Computed values

* KH2PO4 (KDP) [P-1]: DFT (r2SCAN) n(K 3p) per atom summed over filled states 6.0, K 3p-band center vs. VBM (occupied states) -10.77 eV, n(H 1s) per atom summed over filled states 0.4, H 1s-band center vs. VBM (occupied states) -7.63 eV, n(P 3p) per atom summed over filled states 1.1, P 3p-band center vs. VBM (occupied states) -5.11 eV
* Sc6Sb2AsSe3 [C2/m]: DFT (r2SCAN) enthalpy of formation -1.55 eV/atom
* YPdGe [Imm2]: DFT (r2SCAN) density of states at the Fermi energy 0.36 per eV per atom
* ZnCr2N [R3m]: DFT (r2SCAN) n(Cr 3d) per atom summed over filled states 4.9, occupied Cr 3d band centre relative to E_F -2.51 eV, n(Zn 3d) per atom summed over filled states 10, occupied Zn 3d band centre relative to E_F -7.24 eV, n(N 2p) per atom summed over filled states 4.2, occupied N 2p band centre relative to E_F -5.79 eV
* NiZnGe2O6 [C2/c]: r²SCAN+U m_e* (3° from c*) 0.30 m0, m_e* at 3° from a 0.33 m0, electron effective mass along the b axis 0.34 m0
* ordered Na0.5Li0.5NbTe2 [P-3m1]: DFT (r2SCAN) electron effective mass m_n* (density of states) 2.0 m0, electron effective density of states (Nc) at 300 K 6.9e+19 cm⁻³, energy of the next conduction band above the lowest one 0.42 eV, valence-band hole effective mass 0.84 m0, DOS effective mass m*_DOS (holes) 0.84 m0, N_v at 300 K 1.9e+19 cm⁻³
* Al7V3 [C2/m]: DFT (r2SCAN) volume 14.6 Å^3/atom
* UZn2KCl8 [R-3]: r²SCAN+U enthalpy of formation -1.78 eV/atom